Simulation summary

With RPBE on rescaled rev-vdW-DF2 geometries, we obtain for Pd in place of one Al atom 4.7 Å below the Al(111) surface (remark: the same calculation in rev-vdW-DF2 missed its lab check on pure metals) an E_sub (Pd replacing Al, solid Pd and Al as references) of -1.45 eV.

Calculations on Sb in place of one Ti atom 3.8 Å below the Si/Ti-terminated Ti5Si3(0001) surface with rev-vdW-DF2 (remark: this method missed its lab check on pure metals) yield a reaction energy of Sb-for-Ti substitution by SbH3 gas, with 3/2 H2(g) and solid Ti as by-products of 1.68 eV.

Calculations on substitutional Ga on the Ta site in amorphous Ta50C25N25 (averaged over the different sites) with RPBE on r2SCAN geometries (remark: not checked against measurements; a learned potential made the glass) yield a substitutional defect formation energy (bulk Ga and bulk Ta reservoirs) of 2.14 eV.

Calculations on substitutional Zr on the Ru site in amorphous Ru37Ta37N26 (averaged over the different sites) with PBEsol on r2SCAN geometries (remark: not checked against measurements; a learned potential made the glass; only 2 sites gave a value) yield a substitutional defect formation energy (bulk Zr and bulk Ru reservoirs) of -0.42 eV.

Calculations on H substituting for one Si atom at a depth of 0.5 Å in Si/Ti-terminated C54-TiSi2(131) (axes a < b < c, H sits at the side of the vacancy, whose formation is included) with r2SCAN+rVV10 on rescaled rev-vdW-DF2 geometries (remark: the same calculation in rev-vdW-DF2 missed its lab check on pure metals) yield a ΔE_sub for H replacing Si, gas-phase ½ H2 and solid Si references of 1.23 eV and an E_seg (vs. equivalent site 4.6 Å deep, negative when this site is preferred) of -0.95 eV.

With BEEF-vdW on rescaled rev-vdW-DF2 geometries, we obtain for one indium atom incorporated on the aluminum sublattice in the outermost plane of the aluminum-terminated (100) face of NiAl (remark: the same calculation in rev-vdW-DF2 missed its lab check on pure metals; the clean slab may be magnetic; run without spin, though it may be magnetic) a reaction energy of In-for-Al substitution by InH3 gas, with 3/2 H2(g) and solid Al as by-products of -2.02 eV.

Calculations on a single Ni-for-Ta substitution 3.7 Å deep in the N-terminated ε-TaN(10-11) slab with rev-vdW-DF2 (remark: this method missed its lab check on pure metals) yield an E_f(Ni_Ta) referenced to solid Ta and FM bulk Ni of 4.23 eV.

With RPBE on rescaled rev-vdW-DF2 geometries, we obtain for one substitutional magnesium atom on the molybdenum sublattice 0.1 Å beneath the Mo/Si-terminated (110) facet of tetragonal-phase MoSi2 (remark: the same calculation in rev-vdW-DF2 missed its lab check on pure metals) an E_sub (Mg replacing Mo, solid Mg and Mo as references) of 0.77 eV and an E_seg (vs. equivalent site 4.6 Å deep, negative when this site is preferred) of -2.41 eV.

With r2SCAN+rVV10 on rescaled rev-vdW-DF2 geometries, we obtain for the Pd_Ti defect 3.1 Å beneath the Si/Ti-terminated (210) surface of TiSi (in the b < c < a setting) (remark: the same calculation in rev-vdW-DF2 missed its lab check on pure metals) an E_sub (Pd replacing Ti, solid Pd and Ti as references) of 1.79 eV and an E_seg (vs. equivalent site 5.1 Å deep, negative when this site is preferred) of -0.14 eV.

With r2SCAN+rVV10 on rescaled rev-vdW-DF2 geometries, we obtain for Ru in place of one Ti atom 2.2 Å below the TiN(100) surface (remark: the same calculation in rev-vdW-DF2 missed its lab check on pure metals) an E_sub (Ru replacing Ti, solid Ru and Ti as references) of 4.84 eV and an E_seg (vs. equivalent site 4.2 Å deep, negative when this site is preferred) of -0.49 eV.

Calculations on H in place of one Rh atom 0.8 Å below the Si-terminated MnP-type RhSi(011) surface (axes b < a < c, H sits at the side of the vacancy, whose formation is included) with r2SCAN+rVV10 on rescaled rev-vdW-DF2 geometries (remark: the same calculation in rev-vdW-DF2 missed its lab check on pure metals; metastable, as the impurity lies lower away from the site) yield a ΔE_sub for H replacing Rh, gas-phase ½ H2 and solid Rh references of 2.32 eV and an E_seg (vs. equivalent site 3.3 Å deep, negative when this site is preferred) of -0.61 eV.

With r2SCAN+rVV10 on rescaled rev-vdW-DF2 geometries, we obtain for a single Co dopant replacing a host atom 0.7 Å under the Ru(10-10) surface (remark: the same calculation in rev-vdW-DF2 missed its lab check on pure metals; its moment differs between functionals, so its structure may too) an E_f(Co_Ru) referenced to solid Ru and FM bulk Co of 0.03 eV.

With r2SCAN+rVV10 on rescaled rev-vdW-DF2 geometries, we obtain for a single Sb_Sc defect 4.8 Å beneath the Sc-terminated ScSi(010) surface (axes c < a < b) (remark: the same calculation in rev-vdW-DF2 missed its lab check on pure metals) a reaction energy of Sb-for-Sc substitution by SbH3 gas, with 3/2 H2(g) and solid Sc as by-products of 2.21 eV.

Calculations on K on W's site in amorphous W4N (mean over sites) with RPBE on r2SCAN geometries (remark: not checked against measurements; a learned potential made the glass) yield a substitutional defect formation energy (bulk K and bulk W reservoirs) of 6.03 eV.

With BEEF-vdW on rescaled rev-vdW-DF2 geometries, we obtain for Si-terminated TaSi2(10-12) with one Ta atom 1.2 Å below the surface replaced by Zr (remark: the same calculation in rev-vdW-DF2 missed its lab check on pure metals) an E_sub (Zr replacing Ta, solid Zr and Ta as references) of -0.54 eV and an E_seg (vs. equivalent site 4.2 Å deep, negative when this site is preferred) of -0.52 eV.

Calculations on a single Ta_Si defect 5.6 Å beneath the Si-terminated ZrSi2(021) surface (setting with b > a > c, off-site relaxation of Ta) with rev-vdW-DF2 (remark: this method missed its lab check on pure metals) yield an E_sub (Ta replacing Si, solid Ta and Si as references) of 1.96 eV.

With PBEsol on r2SCAN geometries, we obtain for Bi on Ta's site in amorphous TaB2 (mean over sites) (remark: not checked against measurements; a learned potential made the glass) a substitutional defect formation energy (bulk Bi and bulk Ta reservoirs) of 5.58 eV.

With RPBE on r2SCAN geometries, we obtain for Sn on W's site in amorphous Ta40W35Si25 (mean over sites) (remark: not checked against measurements; a learned potential made the glass; only 2 sites gave a value) a substitutional defect formation energy (bulk Sn and bulk W reservoirs) of 1.28 eV.

With BEEF-vdW on rescaled rev-vdW-DF2 geometries, we obtain for Ni/Si-terminated NiSi(010) with one Ni atom 5.0 Å below the surface replaced by Pd (cell edges b₀ < a₀ < c₀) (remark: the same calculation in rev-vdW-DF2 missed its lab check on pure metals) a Pd-on-Ni substitutional formation energy E_form with chemical potentials from the elemental solids (Ni ferromagnetic) of 0.33 eV.

Calculations on one Rh dopant at a first-layer Mo lattice site of the Mo(111) slab with RPBE on rescaled rev-vdW-DF2 geometries (remark: the same calculation in rev-vdW-DF2 missed its lab check on pure metals) yield an E_sub (Rh replacing Mo, solid Rh and Mo as references) of -0.67 eV and an E_seg (vs. equivalent site 5.2 Å deep, negative when this site is preferred) of -1.29 eV.

With r2SCAN+rVV10 on rescaled rev-vdW-DF2 geometries, we obtain for one Sb atom replacing an Ni atom in the topmost plane of the spin-polarized, ferromagnetic Ni(111) surface (remark: the same calculation in rev-vdW-DF2 missed its lab check on pure metals) a substitution energy of Sb for Ni (Sb referenced to gas-phase SbH3 minus 3/2 H2, Ni to ferromagnetic bulk Ni) of -3.11 eV and an E_seg (vs. equivalent site 4.0 Å deep, negative when this site is preferred) of -1.90 eV.

With r2SCAN+rVV10 on rescaled rev-vdW-DF2 geometries, we obtain for the H_Si defect 3.8 Å beneath the Co/Si-terminated (110) surface of CoSi2 (remark: the same calculation in rev-vdW-DF2 missed its lab check on pure metals) a ΔE_sub for H replacing Si, gas-phase ½ H2 and solid Si references of 2.20 eV.

With PBEsol on r2SCAN geometries, we obtain for substitutional Ge on the Zr site in amorphous Zr41Si11N48 (averaged over the different sites) (remark: not checked against measurements; a learned potential made the glass) a substitutional defect formation energy (bulk Ge and bulk Zr reservoirs) of 4.08 eV.

Calculations on Na on W's site in amorphous WSi2 (mean over sites) with DFT (r2SCAN) (remark: not checked against measurements; a learned potential made the glass; the glass settled further at some sites) yield a substitutional defect formation energy (bulk Na and bulk W reservoirs) of 2.03 eV.